near-interface P–H complex (P on the Si site) in SiO2/Si(001), located in Si, interface 1 at a distance of 2.7 Å by r2SCAN (remark: one site in one model; a metastable level in HSE06; includes a wider rearrangement of the stack; its depth differs with its charge; the same calculation in HSE06 missed its lab check) => +2/+1 CTL with respect to the VBM of Si 0.13 eV
regular Si-Si bond with 2 added H atoms near the Si4O5N2/Si(001) interface, located in Si, interface 1 at a distance of 1.0 Å by HISS (remark: one site in one model; a metastable level in HSE06; its rebonding leaves an atom further out short of a bond; the defect moves or rebonds away from this site; the same calculation in HSE06 missed its lab check) => +2/+1 CTL with respect to the VBM of Si 0.72 eV
oxygen vacancy near the HfSiO4/Si(001) interface, 2.9 Å into amorphous HfSiO4 from interface 2, the lower (001) face of Si against HfSiO4, site bonded to 3 Hf by HSE06 (remark: one site in one model; a metastable level; includes a wider rearrangement of the stack; the carrier is trapped on other atoms nearby; not converged with the cell's size; a lower structure may be missing; this method missed its lab check) => +2/+1 CTL with respect to the VBM of Si 1.10 eV, EC − Et (+2/+1, Si) 0.03 eV, Et − Ev (+2/+1), a-HfSiO4 4.36 eV, EC − Et (+2/+1, a-HfSiO4) 1.54 eV
N vacancy decorated with 2 H atoms in the interfacial region of Si2N2O on Si(001), located in Si, interface 1 at a distance of 0.2 Å by r2SCAN (remark: one site in one model; one charge is only metastable; the passivant doesn't stay bonded at the defect; the defect moves or rebonds away from this site; the same calculation in HSE06 missed its lab check) => +3/+2 CTL with respect to the VBM of Si -0.18 eV, +3/+1 CTL with respect to the VBM of Si -0.68 eV, +2/+1 CTL with respect to the VBM of Si -1.17 eV